## clean molybdenum (110) surface, ordered monolayer of the amine C12H27N (R-NH2 → RNH2*, R = dodecyl), 4.77 molecules per nm², 1 per cell
rev-vdW-DF2 results
remark: not checked against measurements
ΔE_rxn per molecule (vs uncoated surface + gas, negative if favourable): -1.94 eV
area-normalised energy of reaction between the uncoated substrate and the vapour (negative when exothermic): -9.3 eV/nm²
bare-surface work function Φ_0: 4.83 eV

## clean ruthenium (0001) surface, ordered monolayer of the thiol C12H10S (R-SH → RS* + ½ H2, R = biphenyl-4-yl), 3.97 molecules per nm², 2 per cell
optB88-vdW on rev-vdW-DF2 geometries results
remark: not checked against measurements
ΔE_rxn per molecule (vs uncoated surface + gas, negative if favourable): -2.95 eV

## bare α-Al2O3(0001), ordered monolayer of the carboxylic acid C12H22O2 (R-COOH → RCOO* + H*, R = undec-10-enyl, H* on a surface anion), 5.11 molecules per nm², 1 per cell
BEEF-vdW on rev-vdW-DF2 geometries results
remark: not checked against measurements
ΔE_rxn per molecule (vs uncoated surface + gas, negative if favourable): -2.51 eV

## clean copper (100) surface, ordered monolayer of the carboxylic acid C13H26O2 (R-COOH → RCOO* + ½ H2, R = dodecyl), 4.51 molecules per nm², 2 per cell
r2SCAN+rVV10 on rev-vdW-DF2 geometries results
remark: not checked against measurements
ΔE_rxn per molecule (vs uncoated surface + gas, negative if favourable): -2.13 eV
bare-surface work function Φ_0: 4.65 eV

## adsorbate-free monoclinic HfO2(001) surface, ordered monolayer of the sulfonic acid C12H26O3S (R-SO3H → RSO3* + H*, R = dodecyl, H* on a surface anion), 2.53 molecules per nm², 2 per cell
r2SCAN+rVV10 on rev-vdW-DF2 geometries results
remark: not checked against measurements; includes a rearrangement of the surface
ΔE_rxn per molecule (vs uncoated surface + gas, negative if favourable): -4.22 eV

## bare rutile TiO2(110), ordered monolayer of the thiol C4H10S (R-SH → RS* + H*, R = butyl, H* on a surface anion), 3.49 molecules per nm², 2 per cell
optB88-vdW on rev-vdW-DF2 geometries results
remark: not checked against measurements; sensitive to the slab's thickness; protons moved, so the layer isn't quite the equation's product
ΔE_rxn per molecule (vs uncoated surface + gas, negative if favourable): -1.36 eV

## clean silver (111) surface, ordered monolayer of the thiol C8H18S (R-SH → RS* + ½ H2, R = octyl), 3.97 molecules per nm², 2 per cell
optB88-vdW on rev-vdW-DF2 geometries results
remark: not checked against measurements; without the metal adatoms that real thiolates bind
ΔE_rxn per molecule (vs uncoated surface + gas, negative if favourable): -1.56 eV

## clean cobalt (0001) surface, ordered monolayer of the thiol C11H24S (R-SH → RS* + ½ H2, R = undecyl), 5.44 molecules per nm², 2 per cell
r2SCAN+rVV10 on rev-vdW-DF2 geometries results
remark: not checked against measurements
ΔE_rxn per molecule (vs uncoated surface + gas, negative if favourable): -2.62 eV
bare-surface work function Φ_0: 5.12 eV